Computed values

[DD-r2SCAN] β-Si₃N₄, interstitial H atom neighboring an interstitial H atom (Hᵢ–Hᵢ), total magnetic moment 0 μB for q = +2 and 1 μB for q = +1 (remark: one charge is never the lowest (negative U); the pair isn't bound at some charges; such values missed their lab check): Franck–Condon shift d_FC in charge state +2, from the geometry of charge state +1 = 4.55 eV